Computed values

Crystal, Space group, Theory, Volume-normalized absorption cross section of a small nanosphere in water (400–700 nm) [μm²/μm³], Volume-normalized absorption cross section of a small nanosphere in water (700–1350 nm) [μm²/μm³]
cubic Mg6 Pd16 Si7, "Fm-3m, No. 225", r²SCAN, 24, 4.3